Calculated properties

Calculations on the sulfur–indium neutral-atom pair in isolation (lowest electronic state found, relative to the separate atoms) with scalar-relativistic CCSD(T) (remark: not checked against measurements) yield an interaction energy ΔE_int at 0.7 Å of 510.3 eV, an interaction energy ΔE_int at 0.8 Å of 304.7 eV, an interaction energy ΔE_int at 0.9 Å of 186.2 eV, an interaction energy ΔE_int at 1 Å of 117.7 eV, an interaction energy ΔE_int at 1.1 Å of 76.41 eV and an interaction energy ΔE_int at 1.2 Å of 50.22 eV. With HSE06 ΔSCF on r²SCAN+rVV10 geometries, we obtain for a C atom (in C2H5; bonded to 3 H and C) of reacted GaEt3 (split into C4H10ClGa (with Cl from the slab, with no bond to the surface) and C2H5 (on Si)) on Si(100)-(2×1), with one Cl on each dimer atom (coverage 0.85 per nm²) (remark: its lab check passed, but had no case like this; other products may be lower) a C 1s core-level binding energy (CLBE, from the surface's pre-adsorption vacuum level, aligned to one measured peak) of 289.65 eV.